Simulation summary

| Formula | System | Theory | Remark | E_max of the proposed path vs. gas-phase reactant [eV] |
|---|---|---|---|---|
| surface reaction MoO2Cl2_ads → MoO2Cl_ads + Cl_ads on Mo(110) with 3.6 × 10¹⁴ cm⁻² of preadsorbed C2H5 | slab cell with a surface area of 1.12 nm² | optB88-vdW//rev-vdW-DF2 | the same calculation in rev-vdW-DF2 missed its lab check on clean surfaces' barriers; no saddle, and the path may rise further | -4.46 |